Calculated properties

## a-GaZnO (Ga:Zn = 1:2), Zn atom (bonded to 4 O; 3.67 Å from the defect) at an O vacancy with one H 3.9 Å away (charge -1; as H on metal; the missing O was bonded to 4 Zn; the metals nearest to the vacant site are Zn at 1.6 Å, Zn at 1.8 Å, Zn at 1.9 Å, Zn at 2.1 Å and Zn at 2.9 Å)
r²SCAN results
remark: such values missed their lab check; a learned potential made the glass; it may ionize in a larger cell; metals trap two of the electrons, and in HSE06 such forms are almost never as stable as charge +1
QCC C_Q for Zn-67: 14.5 MHz
electric field gradient asymmetry parameter: 0.52

## a-GaZnO (Ga:Zn = 1:1), Zn atom (bonded to 4 O; 3.41 Å from the defect) at interstitial H (charge +1; as a hydroxyl; nearest metals Ga at 2.4 Å, Ga at 2.5 Å, Zn at 2.8 Å, Zn at 2.8 Å and Ga at 3.0 Å)
r²SCAN results
remark: such values missed their lab check; a learned potential made the glass
QCC C_Q for Zn-67: 17.3 MHz
electric field gradient asymmetry parameter: 0.51

## amorphous In-Zn oxide (In:Zn = 1:3), Zn atom (bonded to 5 O; to 4 O without the defect; 3.96 Å from the defect) at an O vacancy holding two H (charge +2; as one H on metal and a hydroxyl; the missing O was bonded to 1 In and 3 Zn; nearest metals In at 1.9 Å, Zn at 2.2 Å, Zn at 2.2 Å, Zn at 2.3 Å and In at 3.3 Å)
LAK on r2SCAN geometries results
remark: such values missed their lab check; a learned potential made the glass
QCC C_Q for Zn-67: -20.6 MHz

## a-InZnO (In:Zn = 1:5), Zn atom (bonded to 4 O; 3.06 Å from the defect) at an O vacancy (charge +2; the missing O was bonded to 1 In and 3 Zn; nearest metals Zn at 2.4 Å, Zn at 2.5 Å, Zn at 2.7 Å, Zn at 3.1 Å and In at 3.1 Å)
LAK on r2SCAN geometries results
remark: such values missed their lab check; a learned potential made the glass; includes a lasting rearrangement of the glass
QCC C_Q for Zn-67: 26.2 MHz

## a-GaZnO (Ga:Zn = 1:5), Zn atom (bonded to 4 O; 3.47 Å from the defect) at interstitial H (charge +1; as a hydroxyl; nearest metals Ga at 2.5 Å, Zn at 2.6 Å, Zn at 2.9 Å, Zn at 2.9 Å and Zn at 3.0 Å)
r²SCAN results
remark: such values missed their lab check; a learned potential made the glass
QCC C_Q for Zn-67: 21.8 MHz
electric field gradient asymmetry parameter: 0.68

## amorphous oxide with a metal composition of In:Ga:Zn = 1:3:6, Zn atom (bonded to 4 O at 1.94 to 2.11 Å), melt-quench model no. 8, without defects
r2SCAN with semicore states results
remark: such values missed their lab check; a learned potential made the glass
QCC C_Q for Zn-67: -25.7 MHz

## a-InZnO (In:Zn = 1:2), Zn atom (bonded to 4 O at 1.93 to 2.07 Å), melt-quench model no. 5, without defects
LAK on r2SCAN geometries results
remark: such values missed their lab check; a learned potential made the glass
QCC C_Q for Zn-67: -16.5 MHz